r²SCAN run on MgBeS2 [Cm] (remark: signs depend on the cell's orientation) finished: electronic contribution to the electro-optic coefficient r42 = 0.15 pm/V, electronic contribution to the electro-optic coefficient r23 = 0.15 pm/V, electronic contribution to the electro-optic coefficient r11 = -0.38 pm/V, electronic contribution to the electro-optic coefficient r62 = 0.13 pm/V, electronic contribution to the electro-optic coefficient r53 = 0.30 pm/V, electronic contribution to the electro-optic coefficient r33 = -0.23 pm/V
r²SCAN run on CdBeSe₂ [I-42d] (remark: signs depend on the cell's orientation) finished: electronic contribution to the electro-optic coefficient r63 = -1.55 pm/V, electronic contribution to the electro-optic coefficient r41 = -1.67 pm/V
r2SCAN and r2SCAN+rVV10 run on BaGa4Se7 [Pc] (remark: signs depend on the cell's orientation) finished: electronic contribution to the electro-optic coefficient r33 = -2.62 pm/V, electronic contribution to the electro-optic coefficient r23 = 1.39 pm/V, electronic contribution to the electro-optic coefficient r51 = 1.46 pm/V, electronic contribution to the electro-optic coefficient r13 = 1.39 pm/V, electronic contribution to the electro-optic coefficient r42 = 1.37 pm/V, electronic contribution to the electro-optic coefficient r53 = -0.77 pm/V
r²SCAN run on YBiO₂S [P3m1] (remark: signs depend on the cell's orientation) finished: electronic contribution to the electro-optic coefficient r13 = -1.65 pm/V, electronic contribution to the electro-optic coefficient r51 = -1.63 pm/V, electronic contribution to the electro-optic coefficient r22 = -1.59 pm/V, electronic contribution to the electro-optic coefficient r33 = 0.17 pm/V
r²SCAN run on Y₂VO₄(PO₄) [I-4m2] (remark: signs depend on the cell's orientation) finished: electronic contribution to the electro-optic coefficient r13 = -0.41 pm/V, electronic contribution to the electro-optic coefficient r51 = -0.34 pm/V
r²SCAN run on La₃InO₆ [Cmc2₁] (remark: signs depend on the cell's orientation) finished: electronic contribution to the electro-optic coefficient r33 = 0.49 pm/V, electronic contribution to the electro-optic coefficient r51 = -0.24 pm/V, electronic contribution to the electro-optic coefficient r13 = -0.25 pm/V, electronic contribution to the electro-optic coefficient r42 = -0.03 pm/V, electronic contribution to the electro-optic coefficient r23 = -0.03 pm/V
r²SCAN run on lithium aluminum diselenide [Pna2₁] (remark: signs depend on the cell's orientation) finished: electronic contribution to the electro-optic coefficient r42 = 0.62 pm/V, electronic contribution to the electro-optic coefficient r51 = 0.67 pm/V, electronic contribution to the electro-optic coefficient r23 = 0.64 pm/V, electronic contribution to the electro-optic coefficient r13 = 0.67 pm/V, electronic contribution to the electro-optic coefficient r33 = -1.05 pm/V
r2SCAN and r2SCAN+rVV10 run on CuGaI₄ [I-4] (remark: signs depend on the cell's orientation) finished: electronic contribution to the electro-optic coefficient r41 = 3.29 pm/V, electronic contribution to the electro-optic coefficient r63 = 3.61 pm/V, electronic contribution to the electro-optic coefficient r13 = -2.50 pm/V, electronic contribution to the electro-optic coefficient r51 = -2.28 pm/V
r2SCAN and r2SCAN+rVV10 run on BaAg₂SiSe₂S₂ [C2] (remark: signs depend on the cell's orientation) finished: electronic contribution to the electro-optic coefficient r32 = -0.57 pm/V, electronic contribution to the electro-optic coefficient r43 = -0.54 pm/V, electronic contribution to the electro-optic coefficient r12 = 0.96 pm/V, electronic contribution to the electro-optic coefficient r61 = 0.83 pm/V, electronic contribution to the electro-optic coefficient r22 = 0.97 pm/V, electronic contribution to the electro-optic coefficient r63 = 0.12 pm/V
r²SCAN run on AgMgPO₄ [I-4] (remark: signs depend on the cell's orientation) finished: electronic contribution to the electro-optic coefficient r13 = 0.54 pm/V, electronic contribution to the electro-optic coefficient r51 = 0.54 pm/V, electronic contribution to the electro-optic coefficient r63 = 0.06 pm/V, electronic contribution to the electro-optic coefficient r41 = 0.06 pm/V
r2SCAN and r2SCAN+rVV10 run on lecontite (NH₄NaSO₄·2H₂O) (remark: signs depend on the cell's orientation) finished: electronic contribution to the electro-optic coefficient r41 = 0.12 pm/V, electronic contribution to the electro-optic coefficient r52 = 0.12 pm/V, electronic contribution to the electro-optic coefficient r63 = 0.12 pm/V
r2SCAN and r2SCAN+rVV10 run on NH₄NaPO₃F·H₂O [Pc] (remark: signs depend on the cell's orientation) finished: electronic contribution to the electro-optic coefficient r42 = -0.25 pm/V, electronic contribution to the electro-optic coefficient r33 = 0.31 pm/V, electronic contribution to the electro-optic coefficient r23 = -0.26 pm/V, electronic contribution to the electro-optic coefficient r11 = -0.55 pm/V, electronic contribution to the electro-optic coefficient r31 = -0.05 pm/V, electronic contribution to the electro-optic coefficient r21 = 0.02 pm/V
r²SCAN run on Rb₃BiO₃ [P2₁3] (remark: signs depend on the cell's orientation) finished: electronic contribution to the electro-optic coefficient r41 = 0.05 pm/V
r2SCAN and r2SCAN+rVV10 run on DyAgTe2 [P-421m] (remark: signs depend on the cell's orientation) finished: electronic contribution to the electro-optic coefficient r41 = 0.13 pm/V, electronic contribution to the electro-optic coefficient r63 = 0.12 pm/V
r²SCAN run on Li7TaO6 [R3] (remark: signs depend on the cell's orientation) finished: electronic contribution to the electro-optic coefficient r22 = 0.41 pm/V, electronic contribution to the electro-optic coefficient r33 = 0.04 pm/V, electronic contribution to the electro-optic coefficient r51 = -0.06 pm/V, electronic contribution to the electro-optic coefficient r11 = 0.05 pm/V, electronic contribution to the electro-optic coefficient r41 = 0.00 pm/V, electronic contribution to the electro-optic coefficient r13 = -0.07 pm/V
r²SCAN run on MgCdS2 [P3m1] (remark: signs depend on the cell's orientation) finished: electronic contribution to the electro-optic coefficient r22 = 0.77 pm/V, electronic contribution to the electro-optic coefficient r13 = -0.42 pm/V, electronic contribution to the electro-optic coefficient r33 = 1.00 pm/V, electronic contribution to the electro-optic coefficient r51 = -0.42 pm/V